| Crystal | Method | Remark | Thermochemical threshold energy at 0 K [eV] |
|---|---|---|---|
| appearance of O⁺ from gaseous Ir(O)H under electron impact (co-products: IrH + 2 e⁻) | PBE0-D3(BJ)//ωB97X-D3(BJ) | not checked against measurements | 18.44 |